crystal; space group; case; method; remark; result; measured
vacancy-ordered double perovskite cesium hexachlorostannate(IV); -; biaxial ε∥ = -1.2%, (001) plane; DFT-r2SCAN; doubtful; harmonic mean of the directional hole effective masses 1.792 m₀; -
trigonal MgZn2Se3; P3m1, #156; -; DFT (LDA); -; "harmonic mean of the directional hole effective masses 0.255 m₀; shear modulus (VRH average) 24.27 GPa; Young's modulus (Voigt–Reuss–Hill average) 64.37 GPa; elastic stiffness constant C11 102.2 GPa; elastic stiffness constant C12 45.81 GPa"; -
trigonal LaScAlN3; P3m1, #156; -; DFT-r2SCAN; -; harmonic mean of the directional hole effective masses 0.614 m₀; -
rhombohedral GaAl6N7; R3m, #160; (0001) biaxial strain, ε∥ = +3%, ε⊥ = 0; DFT-PBEsol; -; "harmonic mean of the directional hole effective masses 0.763 m₀; E_strained − E_unstrained 28.48 meV/atom; mean in-plane stress σ∥ (positive = tensile) 13.60 GPa"; -
monoclinic GeSi5N8; Pm, #6; (001) biaxial strain, ε∥ = -3%, ε⊥ = 0; DFT-PBEsol; -; "harmonic mean of the directional hole effective masses 1.203 m₀; mean in-plane stress σ∥ (positive = tensile) -18.31 GPa"; -
21R-silicon carbide; R3m, #160; biaxial ε∥ = +2%, (0001) plane; GFN1-xTB (tight binding); -; "harmonic mean of the directional hole effective masses 0.740 m₀; E_strained − E_unstrained 13.36 meV/atom; mean in-plane stress σ∥ (positive = tensile) 9.172 GPa"; SiC (6H, P63mc): hole mass = 1 m_e (p-type, Hall measurements)
triclinic NaHZnP2O7; P-1, #2; +3% [100] uniaxial strain; DFT-PBE; doubtful; harmonic mean of the directional hole effective masses 5.300 m₀; -
orthorhombic Pb2SnHfS6; Amm2, #38; keeping the Pb2SnTiS6 lattice; DFT-PBEsol; doubtful; harmonic mean of the directional hole effective masses 1.622 m₀; -